Formula  Space group  System  Functional  Remark  Result  measured
Cu2 Ge1 Hg1 S1 Se1 Te2  Cm  -1.2% uniaxial strain along [001]  r²SCAN  -  lattice constant a 8.387 Å; lattice constant b 8.466 Å; lattice constant c 6.947 Å; density 6.389 g/cm³; mean distance to the nearest neighbour 2.424 Å; shortest distance from Ge to its first shell of neighbours 2.285 Å  -
In1 La2 Si2  Immm  -  r²SCAN  -  resistivity at 300 K 48 μΩ cm  -
C2 Ge5 Si1  R3m  -  r²SCAN+rVV10  -  formation energy 0.5 eV/atom  -
Hf2NbSe2Te4  P3m1  -  r²SCAN+rVV10  -  lowest optical phonon at the zone centre (negative if imaginary) 18.37 cm⁻¹  -
Cs1 F6 Fr1 Pb2  Fm-3m  -2.4% biaxial strain in the (111) plane, other dimensions held  B3LYP  -  calculated smallest direct gap 4.264 eV; energy relative to the unstrained cell 7.992 meV/atom; mean in-plane stress, positive in tension -2.355 GPa  -
VMo2  I4/mmm  -  GGA-PBEsol  -  calculated band gap 0.0 eV  -
Hf3 S1 Se5  P3m1  -  HSE  -  calculated smallest direct gap 2.081 eV  -
Cd4 S3 Te1  P-43m  -  SCAN+rVV10  -  calculated band gap 1.1 eV  -
Ge2 Pt1 Si1 Sr1  I4mm  -  r²SCAN  -  resistivity at 300 K 20 μΩ cm  -
hexagonal niobium diboride  -  -  vdW-DF3-opt2  -  volume 9 Å³/atom  -
rock-salt tin(II) telluride  Fm-3m  -2.25% uniaxial strain along [001], other dimensions held  vdW-DF3-opt1  -  lowest optical phonon at the zone centre (negative if imaginary) 14.34 cm⁻¹  -
Al6 Co4 Mo1 W1  I4/mmm  on the lattice of Ti6MoWCo4  PET-OMat-S (machine-learned potential)  -  lowest optical phonon at the zone centre (negative if imaginary) -131.8 cm⁻¹  -
Ag1 Cu1 La4 Mg6  Fmm2  -  GGA-PBEsol  -  lowest optical phonon at the zone centre (negative if imaginary) 11.94 cm⁻¹  -
Zr2Co2Ag  C2/m  -  AM05  -  density of states within about 0.4 eV of the Fermi level 0.925 states/eV per atom; spin polarisation near the Fermi level -2.38 %; largest spin moment on one atom 0.273 μB  -
Au6TeO6  R-3  -  r²SCAN  -  volume 15 Å³/atom  -
spinel tin(IV) nitride  Fd-3m  -  optB88-vdW  -  calculated band gap 0.2 eV  band gap = 1.55 eV (γ, spinel)
Mg1 O2 S2 Zn3  C2  -  DFT-LDA  -  electron effective mass 0.18 m_e  -
C5 Si4 Ti1  I-4  +3.6% biaxial strain in the (001) plane, other dimensions held  r²SCAN  without LO-TO splitting  highest zone-center phonon 751 cm-1  -
Ca2CdTe2S  Immm  -  r²SCAN  -  hole mass (harmonic mean over directions) 0.483 m_e  -
MoCr7  I4/mmm  -  r²SCAN  without LO-TO splitting  highest zone-center phonon 336 cm-1  -
Ga1 In3 N4  P-43m  -  HSEsol  doubtful: it includes the strain energy of another functional's geometry  energy of mixing from GaN and InN in the F-43m structure 33.11 meV/atom  -
As2 Se5 Sn1  P1  on the lattice of Sb2SnSe5  HSE06+D3(BJ)  -  calculated smallest direct gap 1.742 eV  -
Mg1 Se2 Te2 Zn3  Cm  -  HSE  without LO-TO splitting  highest zone-center phonon 278 cm-1  -
Al3 As5 B2  Imm2  -  rVV10  -  electron effective mass 0.31 m_e  -
Cd3 Mg1 S4  P-43m  -1.6% biaxial strain in the (001) plane  r²SCAN  without LO-TO splitting  highest zone-center phonon 341 cm-1  -
CsRbCaBrI3  Imm2  on the lattice of CsRbCaClI3  HSE  -  calculated smallest direct gap 4.955 eV  -
Be1 Cl4 Cu2  I-42m  at 8 GPa  HSE  -  volume 17 Å³/atom  -
CdHgZn2Te2Se2  P2  -  HSE  -  formation energy -0.6 eV/atom  -
Z phase (TaCrN)  -  +0.5% biaxial strain in the (100) plane  r²SCAN+SOC  -  volume 11 Å³/atom  -
Ni1 Pt1  R-3m  -  SevenNet-l3i5 (machine-learned potential)  without LO-TO splitting  highest zone-center phonon 267 cm-1  -
K3OBr  Pm-3m  -  WC  -  electron effective mass 0.36 m_e  -
Ir1 Si1 Ti1  P-62m  -  r²SCAN  -  density 10.29 g/cm³; mean distance to the nearest neighbour 2.490 Å; lattice constant a 6.274 Å; lattice constant c 3.810 Å; mean distance from the Ir site to its 12 nearest neighbours 2.733 Å  -